RhCl(PF3)(a) → RhCl(a) + PF3(a) on the rhodium (100) surface by harmonic transition-state theory on rev-vdW-DF2 (remark: this method missed its lab check on barriers; an earlier saddle may be higher) -> log10 kf(200 °C) in s⁻¹ 11.2, log10 kf(300 °C) in s⁻¹ 11.4, log10 kf(400 °C) in s⁻¹ 11.5, log₁₀(k_−1/s⁻¹), reverse step, per site with θ = 1 for each reacting adsorbate, T = 300 °C 10.1
clean (110) surface of molybdenum, Al atom (in CH3Al; bonded to C, and to 4 Mo of the surface) of reacted AlMeCl2 (split into CH3Al (on Mo) and 2 × Cl (on Mo)), coverage 0.89 per nm² by r²SCAN ΔSCF on r²SCAN+rVV10 geometries (remark: its lab check passed, but had no case like this; its calibration, in a metal, may not carry over; other products may be lower) -> Al 2p3/2 core-level binding energy (CLBE, Fermi-level reference, aligned to one measured peak) 71.93 eV
NH2 adsorbed on AlN(10-10) carrying a single OH on every top-layer Al and a single H on every top-layer N, coverage 1.08 per nm², intact by r²SCAN+rVV10 (remark: the surface is metastable, as it has a lower form) -> N-H(ads)···O hydrogen bond length (shortest, H···O) 2.12 Å, largest change in d(N–H) from the free to the adsorbed molecule 0.004 Å
hexagonal Ru (ruthenium metal) (No. 194), Mo-O pair (Mo on Ru's site and interstitial O), 96-site supercell, 1.89 Å apart, sharing no host neighbours, O beside 3 Ru by r2SCAN -> relaxation volume change ΔV_rel on pairing 0.0 Å3, maximum displacement d_max of the host atoms 0.23 Å, q_Bader(Mo) 1.05 e, closest Mo-Ru contact 2.45 Å, off-centre shift of molybdenum relative to its lattice site 0.38 Å, q_Bader(O) -1.02 e